DFT results

## Al-terminated θ-CuAl2(110) / 3 atomic planes of N-terminated rock-salt TiN(111) / Al-terminated θ-CuAl2(110) junction, bottom layer first, near-coincidence cell with 7, 19 and 7 surface unit cells, strain no more than 1.8%, twist angles between neighbouring crystals' close-packed directions θ1 = 10°, θ2 = 10°
r²SCAN results
remark: this method missed its lab check; an idealized interface; a layer is distorted or partly rebuilt; a lower structure may exist
adhesion work between TiN and the top CuAl₂: 1.75 J m⁻²

## Si-terminated fluorite CoSi2(111) / 3 atomic planes of Ta-terminated rock-salt TaN(111) / Si-terminated fluorite CoSi2(111) junction, bottom-to-top order, 9:13:9 commensurate interface supercell (surface cells per layer), max. strain 0.4%, layer-to-layer twist of close-packed rows 14°, then 14°, top and bottom electrodes aligned
RPBE results
remark: the same calculation in r2SCAN missed its lab check; an idealized interface
interfacial work of adhesion between the TaN and the underlying CoSi₂: 3.35 J m⁻²